DFT results

According to DFT (PBEsol), FeAg3 (space group Pm-3m, cubic) (remark: not the ground state; doubtful) has an energy of mixing from Ag and Fe in the Fm-3m structure of 376.6 meV/atom.